OFR2 predicts that Rh2FeSn (I4/mmm) has a Rh spin moment of 0.41 μ_B and a Fe spin moment of 3.20 μ_B. BEEF-vdW gives CsCl-type HfRh a Rh spin moment of 0.00 μ_B. SCAN gives Rh2Si (Pnma) a Rh spin moment of 0.00 μ_B. B3LYP predicts that Heusler Rh2MnSn (Fm-3m, No. 225) has a Rh spin moment of 0.51 μ_B and a Mn spin moment of 4.18 μ_B.